DFT results

compound & case & theory & remark & enthalpy at 298 K relative to the separated reactants [kJ/mol] \\
\hline
reactant complex of the gas-phase abstraction Ru(PhEt)(chd) + H → Ru(cyclo[C(CHCH3)CHCHCHCHCH])(chd) + H2 & doublet; PhEt: ethylbenzene, chd: 1,3-cyclohexadiene & PBE0-D3(BJ)//ωB97X-D3(BJ) & not checked against measurements & -71.7 \\